Calculated properties

TiNbGeSi3(100) surface [No. 5], slab thickness = 6.3 Å
functional: DFT (PBEsol)
WF: 4.4 eV

AlB2-type VB2 [P6/mmm], (11-20) surface, 9.0 Å film
functional: DFT (r2SCAN)
WF: 5.2 eV
experiment: VB2 (P6/mmm): work function 3.95 eV (thermionic emission)

CoPtSi4(11-20) surface [No. 166], slab thickness = 3.9 Å
functional: DFT (PBEsol)
average distance from each atom to its closest neighbor: 2.314 Å
geometric slab thickness excluding atomic radii: 1.982 Å
minimum nearest-neighbour distance: 2.269 Å

W3Mo2 [No. 69]
functional: DFT (r2SCAN)
average DOS within approximately ±0.4 eV of the Fermi level: 0.512 states/eV per atom